Relaxed structures from a DFT study of Ir(hfac)(CO)2 adsorbed on Ir(111) precovered with 11.2 Al per nm²

They can include metastable forms and reference structures, such as a clean host or a free molecule. Learned potentials proposed many of the starting structures, and made any amorphous part.

A slab (Al18C7F6HIr151O4), relaxed in rev-vdW-DF2 with the first 100 atoms held:
187
Lattice="13.643 0 0 -6.8215 11.8152 0 0 0 30" pbc="T T F"
Ir 1.364 0.788 6
Ir 4.093 0.788 6
Ir 6.821 0.788 6
Ir 9.55 0.788 6
Ir 12.279 0.788 6
Ir 0 3.151 6
Ir 2.729 3.151 6
Ir 5.457 3.151 6
Ir 8.186 3.151 6
Ir 10.914 3.151 6
Ir -1.364 5.514 6
Ir 1.364 5.514 6
Ir 4.093 5.514 6
Ir 6.822 5.514 6
Ir 9.55 5.514 6
Ir -2.729 7.877 6
Ir 0 7.877 6
Ir 2.729 7.877 6
Ir 5.457 7.877 6
Ir 8.186 7.877 6
Ir -4.093 10.24 6
Ir -1.364 10.24 6
Ir 1.364 10.24 6
Ir 4.093 10.24 6
Ir 6.822 10.24 6
Ir 0 0 8.228
Ir 2.729 0 8.228
Ir 5.457 0 8.228
Ir 8.186 0 8.228
Ir 10.914 0 8.228
Ir -1.364 2.363 8.228
Ir 1.364 2.363 8.228
Ir 4.093 2.363 8.228
Ir 6.822 2.363 8.228
Ir 9.55 2.363 8.228
Ir -2.729 4.726 8.228
Ir 0 4.726 8.228
Ir 2.729 4.726 8.228
Ir 5.457 4.726 8.228
Ir 8.186 4.726 8.228
Ir -4.093 7.089 8.228
Ir -1.364 7.089 8.228
Ir 1.364 7.089 8.228
Ir 4.093 7.089 8.228
Ir 6.821 7.089 8.228
Ir -5.457 9.452 8.228
Ir -2.729 9.452 8.228
Ir 0 9.452 8.228
Ir 2.729 9.452 8.228
Ir 5.457 9.452 8.228
Ir 0 1.575 10.456
Ir 2.729 1.575 10.456
Ir 5.457 1.575 10.456
Ir 8.186 1.575 10.456
Ir 10.914 1.575 10.456
Ir -1.364 3.938 10.456
Ir 1.364 3.938 10.456
Ir 4.093 3.938 10.456
Ir 6.822 3.938 10.456
Ir 9.55 3.938 10.456
Ir -2.729 6.301 10.456
Ir 0 6.301 10.456
Ir 2.729 6.301 10.456
Ir 5.457 6.301 10.456
Ir 8.186 6.301 10.456
Ir -4.093 8.665 10.456
Ir -1.364 8.665 10.456
Ir 1.364 8.665 10.456
Ir 4.093 8.665 10.456
Ir 6.821 8.665 10.456
Ir -5.457 11.027 10.456
Ir -2.729 11.027 10.456
Ir 0 11.027 10.456
Ir 2.729 11.027 10.456
Ir 5.457 11.027 10.456
Ir 1.364 0.788 12.684
Ir 4.093 0.788 12.684
Ir 6.821 0.788 12.684
Ir 9.55 0.788 12.684
Ir 12.279 0.788 12.684
Ir 0 3.151 12.684
Ir 2.729 3.151 12.684
Ir 5.457 3.151 12.684
Ir 8.186 3.151 12.684
Ir 10.914 3.151 12.684
Ir -1.364 5.514 12.684
Ir 1.364 5.514 12.684
Ir 4.093 5.514 12.684
Ir 6.822 5.514 12.684
Ir 9.55 5.514 12.684
Ir -2.729 7.877 12.684
Ir 0 7.877 12.684
Ir 2.729 7.877 12.684
Ir 5.457 7.877 12.684
Ir 8.186 7.877 12.684
Ir -4.093 10.24 12.684
Ir -1.364 10.24 12.684
Ir 1.364 10.24 12.684
Ir 4.093 10.24 12.684
Ir 6.822 10.24 12.684
Ir 0.013 0.008 14.884
Ir 2.728 0.003 14.898
Ir 5.457 0.002 14.915
Ir -1.364 2.364 14.884
Ir 1.37 2.356 14.899
Ir 4.108 2.361 14.918
Ir 6.815 2.375 14.907
Ir 9.55 2.352 14.9
Ir -2.715 4.73 14.877
Ir 0.004 4.736 14.885
Ir 2.722 4.728 14.898
Ir 5.459 4.718 14.889
Ir 8.18 4.719 14.876
Ir -4.089 7.093 14.911
Ir -1.362 7.087 14.925
Ir 1.36 7.088 14.918
Ir 4.089 7.09 14.878
Ir 6.827 7.088 14.906
Ir -5.454 9.447 14.891
Ir -2.721 9.448 14.893
Ir 5.449 9.449 14.904
Ir 0.004 9.453 14.913
Ir 2.728 9.46 14.904
Ir 1.361 11.81 14.879
Ir 4.086 11.808 14.91
Ir -0.029 1.581 17.144
Ir 8.188 1.554 17.094
Ir -1.36 3.943 17.115
Ir 1.338 3.938 17.118
Ir 9.575 3.952 17.052
Ir 5.44 6.329 17.086
Ir 8.193 6.301 17.12
Ir -5.473 11.001 17.134
Ir -2.745 11.009 17.123
Ir 0.014 11.03 17.15
Ir 5.46 11.023 17.11
Ir 2.726 1.573 17.166
Ir 5.485 1.577 17.245
Ir 10.926 1.576 17.157
Ir 4.081 3.957 17.164
Ir 6.84 3.962 17.248
Ir -2.721 6.293 17.195
Ir -0.005 6.283 17.207
Ir 2.734 6.317 17.152
Ir -4.11 8.674 17.175
Ir -1.376 8.672 17.171
Ir 1.383 8.677 17.155
Ir 4.091 8.671 17.173
Ir 6.826 8.651 17.157
Ir 2.727 11.032 17.208
Al 10.845 3.122 19.093
Al 8.498 4.813 19.133
Al -2.707 7.955 19.131
Al 6.724 11.745 19.136
Al 9.479 0.887 19.168
Al 1.228 2.392 19.156
Al 4.09 2.381 19.224
Al 7.097 2.389 19.22
Al 2.575 4.759 19.198
Al 5.441 4.935 19.16
Al -1.296 5.491 19.197
Al 1.393 7.14 19.171
Al 5.395 7.783 19.191
Al 8.149 7.803 19.172
Al 0.053 9.459 19.163
Al 4.178 10.292 19.184
Al -4.145 11.647 19.159
Al -1.417 11.674 19.2
O -1.814 4.086 20.315
O -1.983 6.781 20.446
Ir 8.99 2.93 20.938
C 10.982 3.974 21.515
C -2.539 6.5 21.684
F -3.179 8.783 21.765
F 12.06 1.861 21.921
C 9.071 1.342 22.002
C 7.842 4.054 21.969
C -2.862 5.284 22.158
C 11.788 3.077 22.463
C -2.668 7.744 22.52
O 7.158 4.724 22.617
O 9.065 0.418 22.697
F -0.647 3.633 22.764
F -1.461 8.175 22.962
H 10.364 5.254 23.167
F 11.14 2.877 23.633
F -3.471 7.586 23.583

A slab (Al18C7F6HIr151O4), relaxed in rev-vdW-DF2 with the first 100 atoms held:
187
Lattice="13.643 0 0 -6.8215 11.8152 0 0 0 30" pbc="T T F"
Ir 1.364 0.788 6
Ir 4.093 0.788 6
Ir 6.821 0.788 6
Ir 9.55 0.788 6
Ir 12.279 0.788 6
Ir 0 3.151 6
Ir 2.729 3.151 6
Ir 5.457 3.151 6
Ir 8.186 3.151 6
Ir 10.914 3.151 6
Ir -1.364 5.514 6
Ir 1.364 5.514 6
Ir 4.093 5.514 6
Ir 6.822 5.514 6
Ir 9.55 5.514 6
Ir -2.729 7.877 6
Ir 0 7.877 6
Ir 2.729 7.877 6
Ir 5.457 7.877 6
Ir 8.186 7.877 6
Ir -4.093 10.24 6
Ir -1.364 10.24 6
Ir 1.364 10.24 6
Ir 4.093 10.24 6
Ir 6.822 10.24 6
Ir 0 0 8.228
Ir 2.729 0 8.228
Ir 5.457 0 8.228
Ir 8.186 0 8.228
Ir 10.914 0 8.228
Ir -1.364 2.363 8.228
Ir 1.364 2.363 8.228
Ir 4.093 2.363 8.228
Ir 6.822 2.363 8.228
Ir 9.55 2.363 8.228
Ir -2.729 4.726 8.228
Ir 0 4.726 8.228
Ir 2.729 4.726 8.228
Ir 5.457 4.726 8.228
Ir 8.186 4.726 8.228
Ir -4.093 7.089 8.228
Ir -1.364 7.089 8.228
Ir 1.364 7.089 8.228
Ir 4.093 7.089 8.228
Ir 6.821 7.089 8.228
Ir -5.457 9.452 8.228
Ir -2.729 9.452 8.228
Ir 0 9.452 8.228
Ir 2.729 9.452 8.228
Ir 5.457 9.452 8.228
Ir 0 1.575 10.456
Ir 2.729 1.575 10.456
Ir 5.457 1.575 10.456
Ir 8.186 1.575 10.456
Ir 10.914 1.575 10.456
Ir -1.364 3.938 10.456
Ir 1.364 3.938 10.456
Ir 4.093 3.938 10.456
Ir 6.822 3.938 10.456
Ir 9.55 3.938 10.456
Ir -2.729 6.301 10.456
Ir 0 6.301 10.456
Ir 2.729 6.301 10.456
Ir 5.457 6.301 10.456
Ir 8.186 6.301 10.456
Ir -4.093 8.665 10.456
Ir -1.364 8.665 10.456
Ir 1.364 8.665 10.456
Ir 4.093 8.665 10.456
Ir 6.821 8.665 10.456
Ir -5.457 11.027 10.456
Ir -2.729 11.027 10.456
Ir 0 11.027 10.456
Ir 2.729 11.027 10.456
Ir 5.457 11.027 10.456
Ir 1.364 0.788 12.684
Ir 4.093 0.788 12.684
Ir 6.821 0.788 12.684
Ir 9.55 0.788 12.684
Ir 12.279 0.788 12.684
Ir 0 3.151 12.684
Ir 2.729 3.151 12.684
Ir 5.457 3.151 12.684
Ir 8.186 3.151 12.684
Ir 10.914 3.151 12.684
Ir -1.364 5.514 12.684
Ir 1.364 5.514 12.684
Ir 4.093 5.514 12.684
Ir 6.822 5.514 12.684
Ir 9.55 5.514 12.684
Ir -2.729 7.877 12.684
Ir 0 7.877 12.684
Ir 2.729 7.877 12.684
Ir 5.457 7.877 12.684
Ir 8.186 7.877 12.684
Ir -4.093 10.24 12.684
Ir -1.364 10.24 12.684
Ir 1.364 10.24 12.684
Ir 4.093 10.24 12.684
Ir 6.822 10.24 12.684
Ir 0.003 0.013 14.91
Ir 2.729 0.006 14.89
Ir 5.46 0 14.911
Ir 9.549 2.342 14.888
Ir 1.361 2.359 14.914
Ir 4.102 2.364 14.92
Ir 6.811 2.369 14.888
Ir 12.278 2.353 14.892
Ir 0.013 4.732 14.865
Ir 2.725 4.728 14.906
Ir 5.462 4.72 14.892
Ir 8.199 4.724 14.881
Ir 10.91 4.728 14.897
Ir -4.093 7.09 14.922
Ir -1.359 7.084 14.899
Ir 1.364 7.091 14.921
Ir 4.091 7.093 14.897
Ir 6.827 7.087 14.92
Ir -2.724 9.452 14.874
Ir 0.013 9.455 14.899
Ir 2.725 9.453 14.898
Ir 5.451 9.451 14.919
Ir 8.179 9.455 14.869
Ir 1.361 11.806 14.885
Ir 4.096 11.802 14.908
Ir 8.172 1.567 17.097
Ir 10.882 1.574 17.129
Ir 9.541 3.932 17.073
Ir -1.354 3.973 17.06
Ir 1.348 3.95 17.126
Ir 6.85 3.974 17.139
Ir 5.453 6.325 17.123
Ir -4.101 8.686 17.122
Ir -1.38 8.664 17.088
Ir -5.458 11.005 17.114
Ir -2.74 11.007 17.126
Ir 2.733 1.574 17.165
Ir 5.477 1.578 17.205
Ir 4.099 3.963 17.182
Ir -0.019 6.282 17.164
Ir 2.732 6.319 17.164
Ir 8.206 6.286 17.2
Ir 1.37 8.674 17.18
Ir 4.085 8.666 17.181
Ir 6.843 8.654 17.155
Ir 0.01 11.02 17.164
Ir 2.722 11.02 17.189
Ir 5.46 11.02 17.164
Ir -0.041 1.599 17.273
Ir -2.716 6.314 17.26
Al 9.464 0.926 19.101
Al 11.848 2.648 19.094
Al 1.364 2.396 19.185
Al 4.184 2.4 19.23
Al 7.193 2.576 19.16
Al 2.663 4.771 19.198
Al 5.622 4.9 19.171
Al 9.561 5.259 19.188
Al -1.276 5.392 19.23
Al 1.323 7.082 19.175
Al 5.434 7.822 19.2
Al 8.217 7.895 19.18
Al -2.693 8.138 19.155
Al -0.062 9.387 19.172
Al 4.111 10.295 19.172
Al -4.101 11.637 19.167
Al 6.833 11.632 19.155
Al -1.375 11.724 19.189
O 8.6 2.055 20.31
O 3.364 11.605 20.406
Ir 11.01 4.081 21
C 9.354 2.554 21.479
C 10.329 0.204 21.728
F 7.689 4.255 21.827
C -1.197 3.317 21.99
C -3.173 5.585 22.045
C 9.979 1.416 22.195
F 5.419 10.69 22.187
C 8.302 3.177 22.399
F 3.457 9.791 22.499
O -0.304 2.892 22.594
C 4.138 10.969 22.593
F 7.298 2.298 22.689
O -3.447 6.509 22.686
H 10.189 1.597 23.25
F 8.826 3.579 23.575
F 4.193 11.319 23.887

A slab (Al18C7F6HIr151O4), relaxed in rev-vdW-DF2 with the first 100 atoms held:
187
Lattice="13.643 0 0 -6.8215 11.8152 0 0 0 30" pbc="T T F"
Ir 1.364 0.788 6
Ir 4.093 0.788 6
Ir 6.821 0.788 6
Ir 9.55 0.788 6
Ir 12.279 0.788 6
Ir 0 3.151 6
Ir 2.729 3.151 6
Ir 5.457 3.151 6
Ir 8.186 3.151 6
Ir 10.914 3.151 6
Ir -1.364 5.514 6
Ir 1.364 5.514 6
Ir 4.093 5.514 6
Ir 6.822 5.514 6
Ir 9.55 5.514 6
Ir -2.729 7.877 6
Ir 0 7.877 6
Ir 2.729 7.877 6
Ir 5.457 7.877 6
Ir 8.186 7.877 6
Ir -4.093 10.24 6
Ir -1.364 10.24 6
Ir 1.364 10.24 6
Ir 4.093 10.24 6
Ir 6.822 10.24 6
Ir 0 0 8.228
Ir 2.729 0 8.228
Ir 5.457 0 8.228
Ir 8.186 0 8.228
Ir 10.914 0 8.228
Ir -1.364 2.363 8.228
Ir 1.364 2.363 8.228
Ir 4.093 2.363 8.228
Ir 6.822 2.363 8.228
Ir 9.55 2.363 8.228
Ir -2.729 4.726 8.228
Ir 0 4.726 8.228
Ir 2.729 4.726 8.228
Ir 5.457 4.726 8.228
Ir 8.186 4.726 8.228
Ir -4.093 7.089 8.228
Ir -1.364 7.089 8.228
Ir 1.364 7.089 8.228
Ir 4.093 7.089 8.228
Ir 6.821 7.089 8.228
Ir -5.457 9.452 8.228
Ir -2.729 9.452 8.228
Ir 0 9.452 8.228
Ir 2.729 9.452 8.228
Ir 5.457 9.452 8.228
Ir 0 1.575 10.456
Ir 2.729 1.575 10.456
Ir 5.457 1.575 10.456
Ir 8.186 1.575 10.456
Ir 10.914 1.575 10.456
Ir -1.364 3.938 10.456
Ir 1.364 3.938 10.456
Ir 4.093 3.938 10.456
Ir 6.822 3.938 10.456
Ir 9.55 3.938 10.456
Ir -2.729 6.301 10.456
Ir 0 6.301 10.456
Ir 2.729 6.301 10.456
Ir 5.457 6.301 10.456
Ir 8.186 6.301 10.456
Ir -4.093 8.665 10.456
Ir -1.364 8.665 10.456
Ir 1.364 8.665 10.456
Ir 4.093 8.665 10.456
Ir 6.821 8.665 10.456
Ir -5.457 11.027 10.456
Ir -2.729 11.027 10.456
Ir 0 11.027 10.456
Ir 2.729 11.027 10.456
Ir 5.457 11.027 10.456
Ir 1.364 0.788 12.684
Ir 4.093 0.788 12.684
Ir 6.821 0.788 12.684
Ir 9.55 0.788 12.684
Ir 12.279 0.788 12.684
Ir 0 3.151 12.684
Ir 2.729 3.151 12.684
Ir 5.457 3.151 12.684
Ir 8.186 3.151 12.684
Ir 10.914 3.151 12.684
Ir -1.364 5.514 12.684
Ir 1.364 5.514 12.684
Ir 4.093 5.514 12.684
Ir 6.822 5.514 12.684
Ir 9.55 5.514 12.684
Ir -2.729 7.877 12.684
Ir 0 7.877 12.684
Ir 2.729 7.877 12.684
Ir 5.457 7.877 12.684
Ir 8.186 7.877 12.684
Ir -4.093 10.24 12.684
Ir -1.364 10.24 12.684
Ir 1.364 10.24 12.684
Ir 4.093 10.24 12.684
Ir 6.822 10.24 12.684
Ir 0.002 0.001 14.904
Ir 2.728 0.005 14.907
Ir 5.463 0.006 14.902
Ir 1.371 2.363 14.897
Ir 4.089 2.362 14.919
Ir 6.82 2.363 14.895
Ir 9.55 2.356 14.884
Ir 12.28 2.353 14.884
Ir 0.005 4.719 14.894
Ir 2.726 4.723 14.921
Ir 5.46 4.726 14.88
Ir 8.199 4.716 14.889
Ir 10.916 4.717 14.906
Ir -1.357 7.089 14.881
Ir 1.376 7.096 14.898
Ir 4.089 7.09 14.893
Ir 6.817 7.1 14.906
Ir 9.545 7.095 14.901
Ir -2.724 9.449 14.87
Ir 2.729 9.449 14.897
Ir 5.452 9.447 14.91
Ir 0.013 9.453 14.895
Ir 8.178 9.458 14.9
Ir 1.363 11.812 14.893
Ir 4.093 11.812 14.925
Ir -0.008 1.592 17.131
Ir 8.186 1.58 17.128
Ir 10.89 1.592 17.145
Ir 9.545 3.946 17.131
Ir -1.362 3.96 17.146
Ir 6.844 3.966 17.124
Ir -0.009 6.295 17.093
Ir 5.455 6.313 17.109
Ir 8.203 6.295 17.127
Ir -4.085 8.675 17.135
Ir -1.379 8.662 17.099
Ir -2.712 11.004 17.099
Ir 0.008 11.018 17.149
Ir 5.444 11.005 17.14
Ir 2.713 1.583 17.218
Ir 5.472 1.582 17.192
Ir 1.349 3.931 17.165
Ir 4.11 3.963 17.185
Ir -2.718 6.31 17.174
Ir 2.726 6.316 17.166
Ir 1.372 8.668 17.182
Ir 4.087 8.653 17.185
Ir 6.835 8.652 17.21
Ir -5.453 11.001 17.168
Ir 2.704 11.025 17.174
Al 9.527 0.879 19.111
Al 12.05 2.475 19.133
Al 4.057 10.287 19.129
Al -4.018 11.596 19.126
Al 6.741 11.673 19.095
Al 4.121 2.389 19.224
Al 7.072 2.503 19.182
Al 2.692 4.76 19.194
Al 5.688 4.92 19.186
Al 9.477 5.373 19.171
Al -1.23 5.491 19.151
Al 1.28 7.046 19.169
Al 5.416 7.795 19.179
Al 8.231 7.87 19.173
Al -2.656 8.046 19.178
Al -0.052 9.4 19.169
Al -1.319 11.759 19.193
Al 1.238 2.401 19.316
O 4.735 9.122 20.43
O 3.61 11.633 20.352
Ir -0.42 1.357 21.052
C 11.293 0.174 21.501
F 9.906 2.114 21.735
C 4.956 9.502 21.755
C -0.655 2.98 22.034
C 0.82 0.324 22.083
F 6.501 7.761 22.22
C 4.856 10.758 22.224
C 10.363 0.998 22.394
O -0.762 3.984 22.599
F 4.385 7.359 22.56
C 5.327 8.341 22.629
F 9.244 0.306 22.748
O -5.227 11.521 22.683
H 5.084 10.893 23.282
F 10.953 1.402 23.534
F 5.478 8.686 23.918

A slab (Al18C7F6HIr151O4), relaxed in rev-vdW-DF2 with the first 100 atoms held:
187
Lattice="13.643 0 0 -6.8215 11.8152 0 0 0 30" pbc="T T F"
Ir 1.364 0.788 6
Ir 4.093 0.788 6
Ir 6.821 0.788 6
Ir 9.55 0.788 6
Ir 12.279 0.788 6
Ir 0 3.151 6
Ir 2.729 3.151 6
Ir 5.457 3.151 6
Ir 8.186 3.151 6
Ir 10.914 3.151 6
Ir -1.364 5.514 6
Ir 1.364 5.514 6
Ir 4.093 5.514 6
Ir 6.822 5.514 6
Ir 9.55 5.514 6
Ir -2.729 7.877 6
Ir 0 7.877 6
Ir 2.729 7.877 6
Ir 5.457 7.877 6
Ir 8.186 7.877 6
Ir -4.093 10.24 6
Ir -1.364 10.24 6
Ir 1.364 10.24 6
Ir 4.093 10.24 6
Ir 6.822 10.24 6
Ir 0 0 8.228
Ir 2.729 0 8.228
Ir 5.457 0 8.228
Ir 8.186 0 8.228
Ir 10.914 0 8.228
Ir -1.364 2.363 8.228
Ir 1.364 2.363 8.228
Ir 4.093 2.363 8.228
Ir 6.822 2.363 8.228
Ir 9.55 2.363 8.228
Ir -2.729 4.726 8.228
Ir 0 4.726 8.228
Ir 2.729 4.726 8.228
Ir 5.457 4.726 8.228
Ir 8.186 4.726 8.228
Ir -4.093 7.089 8.228
Ir -1.364 7.089 8.228
Ir 1.364 7.089 8.228
Ir 4.093 7.089 8.228
Ir 6.821 7.089 8.228
Ir -5.457 9.452 8.228
Ir -2.729 9.452 8.228
Ir 0 9.452 8.228
Ir 2.729 9.452 8.228
Ir 5.457 9.452 8.228
Ir 0 1.575 10.456
Ir 2.729 1.575 10.456
Ir 5.457 1.575 10.456
Ir 8.186 1.575 10.456
Ir 10.914 1.575 10.456
Ir -1.364 3.938 10.456
Ir 1.364 3.938 10.456
Ir 4.093 3.938 10.456
Ir 6.822 3.938 10.456
Ir 9.55 3.938 10.456
Ir -2.729 6.301 10.456
Ir 0 6.301 10.456
Ir 2.729 6.301 10.456
Ir 5.457 6.301 10.456
Ir 8.186 6.301 10.456
Ir -4.093 8.665 10.456
Ir -1.364 8.665 10.456
Ir 1.364 8.665 10.456
Ir 4.093 8.665 10.456
Ir 6.821 8.665 10.456
Ir -5.457 11.027 10.456
Ir -2.729 11.027 10.456
Ir 0 11.027 10.456
Ir 2.729 11.027 10.456
Ir 5.457 11.027 10.456
Ir 1.364 0.788 12.684
Ir 4.093 0.788 12.684
Ir 6.821 0.788 12.684
Ir 9.55 0.788 12.684
Ir 12.279 0.788 12.684
Ir 0 3.151 12.684
Ir 2.729 3.151 12.684
Ir 5.457 3.151 12.684
Ir 8.186 3.151 12.684
Ir 10.914 3.151 12.684
Ir -1.364 5.514 12.684
Ir 1.364 5.514 12.684
Ir 4.093 5.514 12.684
Ir 6.822 5.514 12.684
Ir 9.55 5.514 12.684
Ir -2.729 7.877 12.684
Ir 0 7.877 12.684
Ir 2.729 7.877 12.684
Ir 5.457 7.877 12.684
Ir 8.186 7.877 12.684
Ir -4.093 10.24 12.684
Ir -1.364 10.24 12.684
Ir 1.364 10.24 12.684
Ir 4.093 10.24 12.684
Ir 6.822 10.24 12.684
Ir 0.008 0.003 14.896
Ir 2.723 0.003 14.903
Ir 5.459 0 14.911
Ir 1.366 2.356 14.905
Ir 4.106 2.366 14.908
Ir 6.807 2.38 14.886
Ir 9.559 2.356 14.9
Ir 12.277 2.36 14.891
Ir -2.716 4.724 14.892
Ir 0 4.724 14.891
Ir 2.727 4.73 14.895
Ir 5.463 4.721 14.889
Ir 8.18 4.725 14.884
Ir -1.365 7.083 14.901
Ir 1.379 7.099 14.895
Ir 4.088 7.105 14.911
Ir 6.827 7.09 14.925
Ir 9.543 7.094 14.911
Ir 2.733 9.445 14.9
Ir 5.452 9.447 14.923
Ir 8.184 9.449 14.886
Ir -2.727 9.451 14.881
Ir 0.008 9.456 14.905
Ir 1.364 11.803 14.875
Ir 4.092 11.804 14.895
Ir 8.166 1.557 17.038
Ir -0.028 1.589 17.148
Ir 1.347 3.944 17.119
Ir 9.568 3.951 17.075
Ir 0.002 6.295 17.099
Ir 5.445 6.327 17.089
Ir -1.388 8.665 17.109
Ir -5.465 10.993 17.147
Ir -2.745 11.003 17.117
Ir 2.733 11.022 17.111
Ir 5.448 11.025 17.131
Ir 2.729 1.58 17.151
Ir 5.475 1.573 17.217
Ir 10.916 1.568 17.174
Ir -1.36 3.947 17.198
Ir 4.089 3.96 17.166
Ir 6.849 3.962 17.238
Ir -2.709 6.308 17.155
Ir 2.729 6.32 17.165
Ir 8.208 6.289 17.177
Ir 6.836 8.649 17.174
Ir -4.095 8.664 17.169
Ir 1.375 8.676 17.17
Ir 0.012 11.02 17.178
Ir 4.084 8.691 17.341
Al 9.328 0.933 19.075
Al 10.884 3.146 19.126
Al 6.758 11.769 19.107
Al 1.238 2.408 19.158
Al 4.101 2.383 19.221
Al 7.051 2.364 19.179
Al 8.506 4.728 19.216
Al 2.606 4.753 19.199
Al 5.482 4.919 19.172
Al -1.2 5.575 19.164
Al 1.33 7.094 19.169
Al 5.46 7.731 19.209
Al 8.219 7.816 19.201
Al -2.665 7.951 19.181
Al -0.056 9.382 19.165
Al 4.151 10.482 19.231
Al -4.131 11.682 19.157
Al -1.432 11.677 19.191
O 2.91 11.462 20.298
O 5.558 11.179 20.435
Ir 9.08 2.721 20.941
C 9.747 0.499 21.502
C 5.364 11.693 21.715
F 0.623 11.707 21.885
C 7.517 2.926 22.029
C 10.413 3.607 21.981
C 11.049 0.424 22.179
F 0.815 0.456 22.158
C 1.866 11.709 22.429
F 6.992 10.235 22.598
C 6.575 11.527 22.598
O 6.601 3.097 22.712
O 11.192 4.132 22.656
F 2.153 10.406 22.714
H 11.067 0.776 23.212
F 8.624 0.554 23.608
F 13.16 0.076 23.872

A slab (Al18Ir150), relaxed in rev-vdW-DF2 with the first 100 atoms held:
168
Lattice="13.643 0 0 -6.8215 11.8152 0 0 0 30" pbc="T T F"
Ir 1.364 0.788 6
Ir 4.093 0.788 6
Ir 6.821 0.788 6
Ir 9.55 0.788 6
Ir 12.279 0.788 6
Ir 0 3.151 6
Ir 2.729 3.151 6
Ir 5.457 3.151 6
Ir 8.186 3.151 6
Ir 10.914 3.151 6
Ir -1.364 5.514 6
Ir 1.364 5.514 6
Ir 4.093 5.514 6
Ir 6.822 5.514 6
Ir 9.55 5.514 6
Ir -2.729 7.877 6
Ir 0 7.877 6
Ir 2.729 7.877 6
Ir 5.457 7.877 6
Ir 8.186 7.877 6
Ir -4.093 10.24 6
Ir -1.364 10.24 6
Ir 1.364 10.24 6
Ir 4.093 10.24 6
Ir 6.822 10.24 6
Ir 0 0 8.228
Ir 2.729 0 8.228
Ir 5.457 0 8.228
Ir 8.186 0 8.228
Ir 10.914 0 8.228
Ir -1.364 2.363 8.228
Ir 1.364 2.363 8.228
Ir 4.093 2.363 8.228
Ir 6.822 2.363 8.228
Ir 9.55 2.363 8.228
Ir -2.729 4.726 8.228
Ir 0 4.726 8.228
Ir 2.729 4.726 8.228
Ir 5.457 4.726 8.228
Ir 8.186 4.726 8.228
Ir -4.093 7.089 8.228
Ir -1.364 7.089 8.228
Ir 1.364 7.089 8.228
Ir 4.093 7.089 8.228
Ir 6.821 7.089 8.228
Ir -5.457 9.452 8.228
Ir -2.729 9.452 8.228
Ir 0 9.452 8.228
Ir 2.729 9.452 8.228
Ir 5.457 9.452 8.228
Ir 0 1.575 10.456
Ir 2.729 1.575 10.456
Ir 5.457 1.575 10.456
Ir 8.186 1.575 10.456
Ir 10.914 1.575 10.456
Ir -1.364 3.938 10.456
Ir 1.364 3.938 10.456
Ir 4.093 3.938 10.456
Ir 6.822 3.938 10.456
Ir 9.55 3.938 10.456
Ir -2.729 6.301 10.456
Ir 0 6.301 10.456
Ir 2.729 6.301 10.456
Ir 5.457 6.301 10.456
Ir 8.186 6.301 10.456
Ir -4.093 8.665 10.456
Ir -1.364 8.665 10.456
Ir 1.364 8.665 10.456
Ir 4.093 8.665 10.456
Ir 6.821 8.665 10.456
Ir -5.457 11.027 10.456
Ir -2.729 11.027 10.456
Ir 0 11.027 10.456
Ir 2.729 11.027 10.456
Ir 5.457 11.027 10.456
Ir 1.364 0.788 12.684
Ir 4.093 0.788 12.684
Ir 6.821 0.788 12.684
Ir 9.55 0.788 12.684
Ir 12.279 0.788 12.684
Ir 0 3.151 12.684
Ir 2.729 3.151 12.684
Ir 5.457 3.151 12.684
Ir 8.186 3.151 12.684
Ir 10.914 3.151 12.684
Ir -1.364 5.514 12.684
Ir 1.364 5.514 12.684
Ir 4.093 5.514 12.684
Ir 6.822 5.514 12.684
Ir 9.55 5.514 12.684
Ir -2.729 7.877 12.684
Ir 0 7.877 12.684
Ir 2.729 7.877 12.684
Ir 5.457 7.877 12.684
Ir 8.186 7.877 12.684
Ir -4.093 10.24 12.684
Ir -1.364 10.24 12.684
Ir 1.364 10.24 12.684
Ir 4.093 10.24 12.684
Ir 6.822 10.24 12.684
Ir 0.012 0.004 14.888
Ir 2.728 0.002 14.899
Ir 5.458 0 14.909
Ir 1.368 2.358 14.898
Ir 4.1 2.364 14.909
Ir 6.818 2.369 14.894
Ir 9.553 2.355 14.902
Ir 12.278 2.359 14.885
Ir -2.719 4.72 14.899
Ir 0.004 4.725 14.881
Ir 2.731 4.725 14.909
Ir 5.463 4.718 14.892
Ir 8.184 4.723 14.874
Ir -4.091 7.097 14.897
Ir -1.362 7.087 14.897
Ir 1.373 7.093 14.9
Ir 4.091 7.088 14.892
Ir 6.819 7.093 14.898
Ir 2.728 9.449 14.9
Ir 5.453 9.449 14.914
Ir -2.726 9.451 14.882
Ir 0.01 9.453 14.9
Ir 8.184 9.451 14.884
Ir 1.363 11.809 14.892
Ir 4.089 11.81 14.916
Ir -0.032 1.581 17.138
Ir 8.195 1.559 17.102
Ir 1.338 3.942 17.121
Ir 9.561 3.949 17.102
Ir -0.01 6.284 17.107
Ir 5.447 6.322 17.101
Ir 8.198 6.309 17.102
Ir -1.385 8.666 17.11
Ir -5.47 10.999 17.14
Ir -2.739 11.005 17.122
Ir 5.456 11.028 17.126
Ir 2.72 1.573 17.162
Ir 5.473 1.572 17.195
Ir 10.91 1.595 17.171
Ir -1.365 3.94 17.165
Ir 4.095 3.957 17.19
Ir 6.851 3.959 17.206
Ir -2.716 6.311 17.152
Ir 2.726 6.318 17.166
Ir -4.095 8.665 17.166
Ir 1.373 8.671 17.179
Ir 4.089 8.668 17.176
Ir 6.835 8.653 17.168
Ir 0.01 11.02 17.16
Ir 2.728 11.026 17.18
Al 6.729 11.759 19.141
Al 9.452 0.799 19.192
Al 7.019 2.34 19.187
Al 1.203 2.411 19.157
Al 4.081 2.355 19.214
Al 10.865 3.209 19.182
Al 2.618 4.751 19.2
Al 5.533 4.911 19.188
Al 8.511 4.916 19.164
Al -1.261 5.541 19.172
Al 1.294 7.073 19.169
Al 5.417 7.789 19.192
Al 8.208 7.808 19.181
Al -2.658 7.957 19.174
Al -0.043 9.401 19.168
Al 4.157 10.277 19.184
Al -4.13 11.648 19.158
Al -1.393 11.706 19.199
